DFT results

Formula, Symmetry, Functional, net spin moment μS from a spin-orbit calculation [μB per formula unit]
Cr3Sb(PO4)6, P1, r²SCAN+U, 5.00